Calculated properties

According to PBEsol on HSE06 geometries, Sc on the Hf site complexed with a vacancy on the O sublattice in monoclinic hafnium(IV) oxide (charge +2, spin 1/2, on the O site with 3 Hf at a mean 2.08 Å, about C1 symmetry, nucleus: O with 1 Sc at 2.17 Å and 2 Hf at 2.19 to 2.31 Å, with the most spin) has a ¹⁷O isotropic hyperfine coupling constant of -20.2 MHz, an electron–nuclear dipolar coupling constant T for ¹⁷O (A∥ = A_iso + 2T) of -78.3 MHz, a ¹⁷O NQCC of -7.97 MHz and a Voronoi spin population of the atom of 0.525 electrons. At the DFT-HSE06 level, C on the O site complexed with Hf on the Al site in alpha-aluminum(III) oxide (charge 0, spin 1/2, about C1 symmetry, nucleus: O with 4 Al at 1.86 to 1.97 Å, 2.63 Å from the atom with the most spin) shows a ¹⁷O isotropic hyperfine coupling constant of -24.5 MHz, an electron–nuclear dipolar coupling constant T for ¹⁷O (A∥ = A_iso + 2T) of -5.48 MHz, a ¹⁷O NQCC of 2.19 MHz, a nuclear quadrupole coupling asymmetry η of 0.39, a Voronoi spin population of the atom of 0.036 electrons and a l = 0 projected spin population in the atom's PAW sphere of 0.003 electrons.